First-principles data

According to PBEsol, triclinic Cs₄IrO₂S₂ (P1̄) (remark: doubtful: the cell and its end members may not have kept one structure) has a Cs₄IrO₄–Cs₄IrS₄ mixing energy (C2/m endmembers as reference) of -15.35 meV atom⁻¹.